Simulation summary

a fit to the RPA's screening (on r2SCAN's bands) run on cubic YSGG in #230 finished: inverse screening length = 1.42 Å⁻¹
a fit to the RPA's screening (on r2SCAN's bands) run on orthorhombic Sr3As4 in #43 finished: inverse screening length = 1.18 Å⁻¹
a fit to the RPA's screening (on r2SCAN's bands) run on β-gallium oxide finished: inverse screening length = 1.46 Å⁻¹
a fit to the RPA's screening (on r2SCAN's bands) run on tetragonal Ba4Hf3O10 in #139 finished: inverse screening length = 1.41 Å⁻¹
a fit to the RPA's screening (on r2SCAN's bands) run on ZnTiNb2O8 in C2/c finished: inverse screening length = 1.43 Å⁻¹
a fit to the RPA's screening (on r2SCAN's bands) run on tetragonal praseodymium orthovanadate in #141 finished: inverse screening length = 1.33 Å⁻¹
a fit to the RPA's screening (on r2SCAN's bands) run on monoclinic Cd2Si2AsP3 in #5 finished: inverse screening length = 1.24 Å⁻¹
a fit to the RPA's screening (on r2SCAN's bands) run on tetragonal Ga2TeS2 in #109 finished: inverse screening length = 1.21 Å⁻¹